DFT results

| Compound | Space group | Case | Functional | Remark | Result |
|---|---|---|---|---|---|
| La5GaTe8 (lanthanum gallium telluride) | No. 82 | electron carriers | r2SCAN+SOC | The undoped crystal's own electrons and holes change the coefficient by 10 μV/K or more up to 10¹⁸ per cm³ at 900 K, and the second set's often at heavier doping and lower temperature too. Those values hang on the gap, and on giving electrons and holes the same relaxation time. r2SCAN usually makes a gap too narrow. HSE06 gives these bands a gap of 1.38 eV | S at carrier concentration 1e+18 cm⁻³ and T = 600 K -567 μV K⁻¹; S at carrier concentration 1e+19 cm⁻³ and T = 600 K -373 μV K⁻¹; S at carrier concentration 1e+20 cm⁻³ and T = 600 K -206 μV K⁻¹; S at carrier concentration 1e+21 cm⁻³ and T = 600 K -115 μV K⁻¹ |
| molybdenum trioxide (MoO3) | No. 173 | - | r2SCAN meta-GGA | signs depend on the cell's orientation | d33 coefficient for second-harmonic generation 39.0 pm/V; d31 coefficient for second-harmonic generation 25.2 pm/V |